First-principles data

At the r2SCAN+rVV10 level, a surface Cu atom (bonded to 9 Cu, and to Mo of the adsorbate; level with the adsorbate-free surface's top heavy atom) beside the adsorbed product of the step MoO2Cl2 → MoO2Cl* + Cl* on bare Cu(111) (coverage 1.14 per nm²) (remark: the product may have lower forms) shows a shortest Cu–Cu bond length of 2.45 Å, a longest Cu–Cu bond length of 2.62 Å and a bond length between surface Cu and adsorbate Mo of 2.46 Å.
At the r2SCAN with semicore states level, an O atom (bonded to 2 Ga and 1 Zn at 1.83 to 1.98 Å) in a-In–Ga–Zn–O with cation ratio In:Ga:Zn = 1:3:2 (quenched structure 5, no defects) (remark: such values missed their lab check; a learned potential made the glass) shows a ¹⁷O QCC (C_Q) of 5.18 MHz.
According to rev-vdW-DF2, dissociation of surface-bound cyclo[CH2CH2CH2CH2CH2] into cyclo[CH2CH2CH2CH2CH]* and H* on TaSi2(10-12) terminated by Si (remark: not checked against measurements) has an energy change of the surface reaction, each species adsorbed on its own of -0.22 eV.
At the optB88-vdW//rev-vdW-DF2 level, the reaction CH3C(C)(CH2)NH2* → CH3C(C)NH2* + CH2* on Co(0001) (remark: the same calculation in rev-vdW-DF2 missed its lab check) shows an activation energy from the adsorbed reactant of 0.44 eV.
According to rev-vdW-DF2, an adlayer of CH3O on Si-terminated HfSi(210) (axes b < c < a) (1.07 nm² cell) (remark: the surface itself rearranges) has a work function for an areal density of 9.4 adsorbates per nm² of 2.97 eV and a q_Bader per adsorbate (average, 9.4 nm⁻²) of -0.66 e.
According to r2SCAN+rVV10, polar orthorhombic (space group No. 29, Pca2_1) HfO2 containing Mo on 6.25% of cation sites and compensating cation-site vacancies on 3.12% of cation sites (unstressed, one Hf29Mo2O64 SQS, uniform polarization inversion, SA-type oxygen displacement across the cation planes, Pbcm structure on the path) (remark: this method missed its lab check; real films switch at far lower fields) has an intrinsic coercive field from the maximum slope of the switching path, forward of 19.0 MV/cm and a backward-switching intrinsic Ec, from the steepest gradient of the energy–polarization path of 22.3 MV/cm.
According to r2SCAN+rVV10 on rescaled rev-vdW-DF2 geometries, inward diffusion of N at the Si-terminated MnP-type RhSi(011) surface (axes b < a < c, 1.3 N atoms/nm², from its most stable site on the surface to that up to 2.15 Å deep) (remark: not checked against measurements) has an overall barrier height excluding zero-point energy of 1.81 eV.
At the r2SCAN level, 4H-SiC (P63mc) with Te on 0.781% of the Si sites (3.8×10²⁰ cm⁻³) (periodic array of neutral dopants, site beside 4 C (hexagonal), at the undoped r2SCAN lattice, site symmetry 3m, no spin-orbit coupling) (remark: not checked against measurements) shows a calculated band gap Eg of the undoped host of 2.605 eV.